GaAlIn2O6 [R3] was studied in GGA-PBEsol, where its energy of mixing ΔE_mix (reference states: InAlO3 and InGaO3, both in space group R3) equals 12.65 meV/atom.